1. TaSe2 (P-6m2), Re substituting for Ta (site 3 of 3), 1 in 12: r²SCAN+D3(BJ) density of electronic states g(E) within roughly 0.4 eV on either side of the Fermi level 0.584 states/eV per atom
2. Ag₂Te₃Mo₃O₁₆ (C2), neutral Te interstitial, 24-atom supercell: r2SCAN (remark: doubtful: differences from other cells or methods may come from unequal k-meshes, smearings or other settings) highest spin moment of any atom 1.013 Bohr magnetons
3. Rb₂AgCoCl₆ (101̄0) surface (P3̄m1), 5.9 Å thick film: TM CBM depth below vacuum 3.77 eV
4. WPt₂Ni₂ (110) surface (C2/m), 9.5 Å thick film: optB88-vdW vacuum work function 5.00 eV
5. CdZnO₂ (Pna2₁), Ag-on-Cd substitution, substituted fraction x = 1/8: optB86b-vdW cell spin magnetic moment 1 Bohr magnetons, highest spin moment of any atom 0.278 Bohr magnetons
6. Ti₃Ir₄In (P4/mmm), Pb-on-In substitution, substituted fraction x = 1/4: MS-PBEl density of electronic states g(E) within roughly 0.4 eV on either side of the Fermi level 0.592 states/eV per atom
7. HfZrSn (P4/nmm), Pb-on-Sn substitution, substituted fraction x = 1/8: r2SCAN density of electronic states g(E) within roughly 0.4 eV on either side of the Fermi level 0.747 states/eV per atom
8. CsTiTe₂ (C2/c), neutral antisite Te on the Ti sublattice, 32-atom supercell, referenced to the pure elements: r²SCAN+D3(BJ) (remark: doubtful: it includes the strain energy of another functional's geometry) formation energy 2.72 eV
9. BaSr₂FeO₅ (010) surface (Immm), 11.7 Å thick film: r2SCAN (remark: doubtful) magnetic moment 0.44 μB/atom
10. VSnO2 (R-3m), In substituting for Sn, 1 in 7: PBEsol+DMFT largest persistent d-electron local moment in the paramagnet 1.947 Bohr magnetons, largest instantaneous d-shell moment m_inst 2.160 Bohr magnetons
11. Sc₃Ru₂Al (110) surface (P4/mmm), 4.6 Å thick film: SOGGA (remark: doubtful: it includes the strain energy of another functional's geometry) γ_surf 1.87 J/m2
12. zirconium tungstate (ZrW₂O₈) (P3̄m1): r²SCAN+D3(BJ) CBM effective mass 0.81 m_e
13. Mg3Cd5Si4 (P-43m): MS-PBEl computed E_g 0.00 eV
14. lithium indium diphosphate (LiInP₂O₇) (P2₁), neutral Li interstitial, 44-atom supercell: HSE06 (remark: doubtful) highest spin moment of any atom 0.254 Bohr magnetons
15. Sc₂CuS, (110)-oriented film, approximately 10 Å thick, indexed in the unit cell of the ordered structure: r2SCAN vacuum work function 2.96 eV
16. W₃Mo₂S₁₀ (Cm), 2D sheet, 1-layer: PET-OMAD-S+D3(BJ) (machine-learned potential) E_f -0.90 eV per atom